Simulation summary

r2SCAN meta-GGA predicts that orthorhombic PtY2 (space group Pnma) has a mass per unit volume of 8.20 g/cc, an energy above the convex hull of competing phases of -18 meV/atom, a cohesion energy of 5.64 eV per atom and a total DOS at the Fermi energy of 0.93 per eV per atom.
HSE06 hybrid DFT gives monoclinic La2Si2O7 (space group C2/m) a calculated min. direct gap of 6.30 eV.